First-principles data

According to derived from G0W0@r2SCAN (with r2SCAN's spin-orbit coupling added), the barium mercury selenide BaHgSe2 (Cmc2_1) has a calculated absolute difference between the G0W0+SOC band gap and 1.7 eV of 0.08 eV.

According to derived from G0W0@r2SCAN (with r2SCAN's spin-orbit coupling added), the potassium gold mercury hydride KAuHg2H2 (Immm) has a calculated absolute difference between the G0W0+SOC band gap and 1.7 eV of 0.43 eV.

According to derived from G0W0@r2SCAN (with r2SCAN's spin-orbit coupling added), CdSnAsP (I2_12_12_1) has a calculated absolute difference between the G0W0+SOC band gap and 1.7 eV of 1.07 eV.

At the derived from G0W0@r2SCAN (with r2SCAN's spin-orbit coupling added) level, Ba2Zn3As2O2 (I4/mmm) shows a calculated absolute difference between the G0W0+SOC band gap and 1.7 eV of 0.56 eV.